{"compound": "GaAs(110) with one OH on each top Ga and one H on each top As, with adsorbed HBr", "system": "coverage 0.74 per nm², reacted: split into Br (on Ga) and H (on O), 1 Br-H bond opened", "method": "ωB97M-V//r²SCAN+rVV10", "remark": "not checked against measurements; the surface is metastable, as it has a lower form; other products may be lower", "E_ads for reactive adsorption from the gas phase (negative if exothermic) [eV]": -1.31}
{"compound": "isolated W atom dissolved in a-SiOₓ of composition x = 1.5", "system": "charge state +2, averaged over the lowest-energy site in each cell", "method": "r2SCAN", "remark": "this method missed its lab check; the glass is a bond-switching model", "d_min(W–X), X = any neighbouring atom [Å]": 2.20}
{"compound": "acetic acid adsorbed on bare α-Al2O3(1-102)", "system": "coverage 0.82 per nm², intact", "method": "ωB97M-V//r²SCAN+rVV10", "remark": "at best metastable, as a reacted form is lower in r2SCAN+rVV10", "adsorbate binding energy E_b (more negative = stronger binding) [eV]": -2.04}
{"compound": "(0001) surface of β-Si3N4 bearing 6.0 NH2 and 6.0 NH per square nanometer", "system": "band of the bend of NH bonded to two Si (the lower in wavenumber of 2 such; 2 modes per cell) at the reacting site before the step N-H* + MoF6 → N-MoF5* + HF, simulation cell of 1.5 nm²", "method": "r²SCAN+rVV10", "remark": "other bonds also changed, which the equation doesn't show", "relative contribution of the named vibration to the band [%]": 69}
{"compound": "hydroxylated monoclinic HfO2(001), with 7.6 bridging OH per nm²", "system": "F atom (bonded to B; accepting an H bond from O; one of 2 alike) of intact adsorbed BF3, coverage 0.95 per nm²", "method": "r²SCAN ΔSCF on r²SCAN+rVV10 geometries", "remark": "its lab check passed, but had no case like this", "E_B(F 1s) (adsorbate-free surface E_vac = 0, calibrated to one experimental line) [eV]": 691.22}
{"compound": "O* on Mo(321) with 7.8 pre-adsorbed O* per nm²", "system": "A = 1.67 nm²", "method": "rev-vdW-DF2", "remark": "the layer rearranges into a higher form than its reference, and a lower one may exist", "shortest interfacial O–Mo bond, adsorbate O to surface Mo [Å]": 1.97}
{"compound": "W monomer on Cu(111) with a quarter of the first-layer atoms replaced by Ni", "method": "transition-state theory on RPBE with r²SCAN+rVV10's prefactor", "remark": "not checked against measurements; the added element's arrangement is assumed", "jump rate per path along the easiest diffusion direction at 25 °C [s⁻¹]": 2.0, "jump rate per path along the easiest diffusion direction at 100 °C [s⁻¹]": 500, "jump rate per path along the easiest diffusion direction at 250 °C [s⁻¹]": 270000, "jump rate per path along the easiest diffusion direction at 400 °C [s⁻¹]": 8.8e+06}
{"compound": "monoclinic ZrO2", "space_group": "P21/c", "system": "Zn on Zr's site, charge -1, spin 1/2, about C1 symmetry, nucleus: O with 1 Zn at 2.00 Å and 2 Zr at 2.02 to 2.08 Å, 2.72 Å from the atom with the most spin", "method": "HSE06", "remark": "this charge is never the stable one", "p-orbital spin population in the atom's PAW sphere [electrons]": 0.031}